With DD-PBE0 on HSE06 geometries, we obtain for Al on Si's site next to C on Si's site in 4H-SiC (P63mc) (4H polytype, charge 0, spin 1/2, on the quasi-cubic site of Si and the quasi-cubic site of Si, about C1 symmetry, nucleus: C with 1 C at 1.68 Å and 3 Si at 1.93 to 1.94 Å, 2.6 Å from the atom with the most spin) a ¹³C isotropic hyperfine parameter a_iso of 21.2 MHz, a b(¹³C) (where A∥ = a + 2b) of 5.83 MHz and a Voronoi spin population of the atom of 0.052 electrons.
Calculations on substitutional Mg adjacent to substitutional S in diamond (carbon) (charge +1, spin 1/2, about C3v symmetry, nucleus: C with 4 C at 1.50 to 1.60 Å and 1 Mg at 1.95 Å, 1.59 Å from the atom with the most spin, mean of 3 alike) with HSE06 hybrid DFT yield a ¹³C isotropic hyperfine parameter a_iso of -2.29 MHz, a b(¹³C) (where A∥ = a + 2b) of 2.94 MHz, a Voronoi spin population of the atom of 0.018 electrons and an integrated p spin density inside the atomic PAW sphere of 0.010 electrons.